Ti2Pt2InSb in I-42d, #122, at a temperature of 600 K | DFT (r2SCAN) | cubic forces at classical thermal displacements percent of harmonic: 22 | four phonon percent of heat carrying phonons scattering: 9 | tunnelling percent of conductivity: 5
YBiO4 in P21/c, #14, at a temperature of 600 K | DFT (r2SCAN) | cubic forces at classical thermal displacements percent of harmonic: 21 | four phonon percent of heat carrying phonons scattering: 19 | tunnelling percent of conductivity: 34
La6FeGe2S14 in P3, #143, at a temperature of 300 K | DFT (r2SCAN) | cubic forces at classical thermal displacements percent of harmonic: 17 | four phonon percent of heat carrying phonons scattering: 18 | tunnelling percent of conductivity: 34
Sr4CoTaO8 in Cmmm, #65, at a temperature of 300 K | r2SCAN+U | cubic forces at classical thermal displacements percent of harmonic: 14 | four phonon percent of heat carrying phonons scattering: 9 | tunnelling percent of conductivity: 6
ZnCr2O6 in C2/m, #12, at a temperature of 300 K | r2SCAN+U | cubic forces at classical thermal displacements percent of harmonic: 15 | four phonon percent of heat carrying phonons scattering: 17 | tunnelling percent of conductivity: 24
Ag2MnSiSe4 in Pmn21, at 300 K | r2SCAN+rVV10 | cubic forces at classical thermal displacements percent of harmonic: 22 | four phonon percent of heat carrying phonons scattering: 26 | tunnelling percent of conductivity: 33
SrZrTeO6 in P312, at 300 K | DFT (r2SCAN) | cubic forces at classical thermal displacements percent of harmonic: 14 | four phonon percent of heat carrying phonons scattering: 6 | tunnelling percent of conductivity: 3
K2ThTeO6 in Fm-3m, at 300 K | DFT (r2SCAN) | cubic forces at classical thermal displacements percent of harmonic: 14 | four phonon percent of heat carrying phonons scattering: 22 | tunnelling percent of conductivity: 6
Ag2ScAlTe4 in I-4, #82, at a temperature of 300 K | r2SCAN+rVV10 | cubic forces at classical thermal displacements percent of harmonic: 24 | four phonon percent of heat carrying phonons scattering: 31 | tunnelling percent of conductivity: 14
Dy3S2Cl5 in Pnma, #62, at a temperature of 300 K | DFT (r2SCAN) | cubic forces at classical thermal displacements percent of harmonic: 17 | four phonon percent of heat carrying phonons scattering: 14 | tunnelling percent of conductivity: 28
FeSi-type RuGe, at a temperature of 300 K | DFT (r2SCAN) | cubic forces at classical thermal displacements percent of harmonic: 14 | four phonon percent of heat carrying phonons scattering: 4 | tunnelling percent of conductivity: 2
SrCdB2O5 in C2/c, #15, at a temperature of 300 K | DFT (r2SCAN) | cubic forces at classical thermal displacements percent of harmonic: 14 | four phonon percent of heat carrying phonons scattering: 13 | tunnelling percent of conductivity: 19